{"compound": "BiMgO(AsO4)", "space_group": "P-1", "system": "holes", "method": "HSE06 with spin–orbit coupling", "600 K Seebeck coefficient when doped to 1e+18 carriers per cubic centimeter [uV/K]": 724, "600 K Seebeck coefficient when doped to 1e+19 carriers per cubic centimeter [uV/K]": 526, "600 K Seebeck coefficient when doped to 1e+20 carriers per cubic centimeter [uV/K]": 329, "600 K Seebeck coefficient when doped to 1e+21 carriers per cubic centimeter [uV/K]": 141}
{"compound": "tetragonal Rh₂WO₆", "space_group": "#136", "system": "p-type conduction", "method": "r2SCAN with spin–orbit coupling", "remark": "The undoped crystal's own electrons and holes change the coefficient by 10 μV/K or more up to 10²⁰ per cm³ at 300 K, up to 10²¹ at 600 K and up to 10²¹ at 900 K, and the second set's often at heavier doping and lower temperature too. Those values, of which some even have their sign reversed, hang on the gap, and on giving electrons and holes the same relaxation time. r2SCAN usually makes a gap too narrow. HSE06 gives these bands a gap of 1.21 eV", "600 K Seebeck coefficient when doped to 1e+18 carriers per cubic centimeter [uV/K]": -38, "600 K Seebeck coefficient when doped to 1e+19 carriers per cubic centimeter [uV/K]": -33, "600 K Seebeck coefficient when doped to 1e+20 carriers per cubic centimeter [uV/K]": 18, "600 K Seebeck coefficient when doped to 1e+21 carriers per cubic centimeter [uV/K]": 168}
{"compound": "orthorhombic Ba₂BiScO₅", "space_group": "#36", "system": "conduction-band electrons", "method": "r2SCAN with spin–orbit coupling", "600 K Seebeck coefficient when doped to 1e+18 carriers per cubic centimeter [uV/K]": -679, "600 K Seebeck coefficient when doped to 1e+19 carriers per cubic centimeter [uV/K]": -481, "600 K Seebeck coefficient when doped to 1e+20 carriers per cubic centimeter [uV/K]": -284, "600 K Seebeck coefficient when doped to 1e+21 carriers per cubic centimeter [uV/K]": -99}
{"compound": "tetragonal Ag₂BeSnSe₄", "space_group": "#82", "system": "conduction-band electrons", "method": "HSE06 with spin–orbit coupling", "600 K Seebeck coefficient when doped to 1e+18 carriers per cubic centimeter [uV/K]": -347, "600 K Seebeck coefficient when doped to 1e+19 carriers per cubic centimeter [uV/K]": -166, "600 K Seebeck coefficient when doped to 1e+20 carriers per cubic centimeter [uV/K]": -68}
{"compound": "rhombohedral In₂SeS", "space_group": "#160", "system": "conduction-band electrons", "method": "HSE06 with spin–orbit coupling", "600 K Seebeck coefficient when doped to 1e+18 carriers per cubic centimeter [uV/K]": -393, "600 K Seebeck coefficient when doped to 1e+19 carriers per cubic centimeter [uV/K]": -368, "600 K Seebeck coefficient when doped to 1e+20 carriers per cubic centimeter [uV/K]": -202, "600 K Seebeck coefficient when doped to 1e+21 carriers per cubic centimeter [uV/K]": -90}
{"compound": "rhombohedral MgCdTe₂", "space_group": "#160", "system": "p-type conduction", "method": "r2SCAN with spin–orbit coupling", "600 K Seebeck coefficient when doped to 1e+18 carriers per cubic centimeter [uV/K]": 583, "600 K Seebeck coefficient when doped to 1e+19 carriers per cubic centimeter [uV/K]": 387, "600 K Seebeck coefficient when doped to 1e+20 carriers per cubic centimeter [uV/K]": 207, "600 K Seebeck coefficient when doped to 1e+21 carriers per cubic centimeter [uV/K]": 69}
{"compound": "monoclinic Ge₄Te₃S", "space_group": "#13", "system": "p-type conduction", "method": "r2SCAN with spin–orbit coupling", "remark": "The undoped crystal's own electrons and holes change the coefficient by 10 μV/K or more up to 10¹⁸ per cm³ at 600 K and up to 10¹⁹ at 900 K, and the second set's often at heavier doping and lower temperature too. Those values hang on the gap, and on giving electrons and holes the same relaxation time. r2SCAN usually makes a gap too narrow. HSE06 gives these bands a gap of 0.65 eV", "600 K Seebeck coefficient when doped to 1e+18 carriers per cubic centimeter [uV/K]": 315, "600 K Seebeck coefficient when doped to 1e+19 carriers per cubic centimeter [uV/K]": 319, "600 K Seebeck coefficient when doped to 1e+20 carriers per cubic centimeter [uV/K]": 190, "600 K Seebeck coefficient when doped to 1e+21 carriers per cubic centimeter [uV/K]": 73}
{"compound": "tetragonal DyAsO₄", "space_group": "#141", "system": "p-type conduction", "method": "HSE06", "600 K Seebeck coefficient when doped to 1e+18 carriers per cubic centimeter [uV/K]": 841, "600 K Seebeck coefficient when doped to 1e+19 carriers per cubic centimeter [uV/K]": 642, "600 K Seebeck coefficient when doped to 1e+20 carriers per cubic centimeter [uV/K]": 444, "600 K Seebeck coefficient when doped to 1e+21 carriers per cubic centimeter [uV/K]": 249}
{"compound": "tetragonal BaSr₃Bi₂O", "space_group": "#107", "system": "conduction-band electrons", "method": "r2SCAN with spin–orbit coupling", "remark": "The undoped crystal's own electrons and holes change the coefficient by 10 μV/K or more up to 10¹⁸ per cm³ at 900 K, and the second set's often at heavier doping and lower temperature too. Those values hang on the gap, and on giving electrons and holes the same relaxation time. r2SCAN usually makes a gap too narrow. HSE06 gives these bands a gap of 0.68 eV", "600 K Seebeck coefficient when doped to 1e+18 carriers per cubic centimeter [uV/K]": -411, "600 K Seebeck coefficient when doped to 1e+19 carriers per cubic centimeter [uV/K]": -230, "600 K Seebeck coefficient when doped to 1e+20 carriers per cubic centimeter [uV/K]": -89}
{"compound": "tetragonal Ga₂Te₅", "space_group": "#87", "system": "p-type conduction", "method": "HSE06 with spin–orbit coupling", "600 K Seebeck coefficient when doped to 1e+18 carriers per cubic centimeter [uV/K]": 684, "600 K Seebeck coefficient when doped to 1e+19 carriers per cubic centimeter [uV/K]": 486, "600 K Seebeck coefficient when doped to 1e+20 carriers per cubic centimeter [uV/K]": 288, "600 K Seebeck coefficient when doped to 1e+21 carriers per cubic centimeter [uV/K]": 97}
{"compound": "tetragonal Sc₂Rh₅GeB₂", "space_group": "#127", "system": "conduction-band electrons", "method": "HSE06 with spin–orbit coupling", "600 K Seebeck coefficient when doped to 1e+18 carriers per cubic centimeter [uV/K]": -21, "600 K Seebeck coefficient when doped to 1e+19 carriers per cubic centimeter [uV/K]": -21, "600 K Seebeck coefficient when doped to 1e+20 carriers per cubic centimeter [uV/K]": -21, "600 K Seebeck coefficient when doped to 1e+21 carriers per cubic centimeter [uV/K]": -18}
{"compound": "monoclinic MgZnTe₂", "space_group": "#8", "system": "p-type conduction", "method": "r2SCAN with spin–orbit coupling", "600 K Seebeck coefficient when doped to 1e+18 carriers per cubic centimeter [uV/K]": 595, "600 K Seebeck coefficient when doped to 1e+19 carriers per cubic centimeter [uV/K]": 399, "600 K Seebeck coefficient when doped to 1e+20 carriers per cubic centimeter [uV/K]": 214, "600 K Seebeck coefficient when doped to 1e+21 carriers per cubic centimeter [uV/K]": 71}